Calculated properties

With PBEsol, we obtain for Mn2SnPb3 in #42 (+1.2% biaxial strain in the (001) plane) a DOS within ~0.2 eV of E_F of 0.823 states/eV per atom, a spin polarization around the Fermi energy of -27.02 %, a largest atomic spin magnetic moment of 3.168 μ_B, an elastic strain energy of 2.593 meV atom⁻¹ and an average in-plane stress (tensile positive) of 1.364 GPa.
With r2SCAN+D3(BJ), we obtain for 6R-TaSe2 in R3m (at 1.5 GPa) a DOS within ~0.2 eV of E_F of 0.574 states/eV per atom.
With PBEsol, we obtain for Mn4CuAgGa2 in #6 (on the lattice of V4CuAgGa2) (remark: doubtful) a DOS within ~0.2 eV of E_F of 0.838 states/eV per atom, a spin polarization around the Fermi energy of 8.76 % and a largest atomic spin magnetic moment of 2.394 μ_B.
With r2SCAN, we obtain for Hg2ZnSb2 in #156 a DOS within ~0.2 eV of E_F of 0.385 states/eV per atom.
Calculations on CeNi2P2 in #139 (-0.8% biaxial strain in the (100) plane) with PBEsol (remark: doubtful: the average over energy may be far from the value at the Fermi level itself, and can even change the other way) yield a DOS within ~0.2 eV of E_F of 0.999 states/eV per atom.
Calculations on AuCu3 in #139 (+3% uniaxial strain along [001]) with r2SCAN yield a DOS within ~0.2 eV of E_F of 0.268 states/eV per atom, a Fermi velocity averaged over the Fermi surface of 10.97 10⁵ m/s, an elastic strain energy of 3.078 meV atom⁻¹ and a σ_uniaxial (tensile > 0) of 2.500 GPa.
Calculations on RuI3 in P63/mcm (+3% shear strain between [0001] and [1-100]) with HSE06+D3(BJ) (remark: doubtful: the cells may be in different spin or electronic states, so their differences needn't come from the stated change) yield a DOS within ~0.2 eV of E_F of 0.157 states/eV per atom.
With LDA, we obtain for rock-salt ZrC in Fm-3m a DOS within ~0.2 eV of E_F of 0.152 states/eV per atom, a Fermi velocity averaged over the Fermi surface of 5.570 10⁵ m/s, a polycrystalline shear modulus in the Voigt-Reuss-Hill approximation of 175.9 GPa, a VRH-averaged elastic modulus E of 426.5 GPa, a C11 of 521.8 GPa and a C12 of 109.2 GPa. When it is measured, the shear modulus is 173 GPa (face-centred cubic), the Young's modulus is 407 GPa (cubic, polycrystal, 293 K), the C11 is 472 GPa (cubic, single crystal, 298 K) and the C12 is 98.7 GPa (cubic, single crystal, 298 K).
With SCAN, we obtain for NiWSb2 in #194 a DOS within ~0.2 eV of E_F of 0.406 states/eV per atom.
Calculations on Ir2VAl in #225 with r2SCAN yield a DOS within ~0.2 eV of E_F of 0.840 states/eV per atom, a Fermi velocity averaged over the Fermi surface of 1.542 10⁵ m/s, a spin polarization around the Fermi energy of 94.42 % and a largest atomic spin magnetic moment of 1.576 μ_B.
With WC, we obtain for A15 V3Sn (remark: doubtful: the average over energy may be far from the value at the Fermi level itself, and can even change the other way) a DOS within ~0.2 eV of E_F of 1.613 states/eV per atom.
Calculations on Cu4AuSn in #5 with PBEsol yield a DOS within ~0.2 eV of E_F of 0.263 states/eV per atom.